Calculated properties

tetragonal Ge3MoNb4 (101) surface (No. 140), 4.5 Å film; HISS; computed electronic band gap: 0.0 eV
tetragonal Ag4Al3Sr2Zn (No. 115), point defect Tl_Al (4-fold site), 1 in 12; HISS; density of states within about 0.4 eV of the Fermi energy: 0.429 states/eV per atom
tetragonal KNbO3 (No. 99); Hartree-Fock; computed width of the largest electronic gap close to E_F: 11.32 eV; computed electronic gap between occupied and empty levels: 11.32 eV
tetragonal Ca2Ga2Sr (No. 139); PBEsol (remark: without LO-TO splitting); maximum zone-center phonon frequency (no LO-TO splitting): 216 1/cm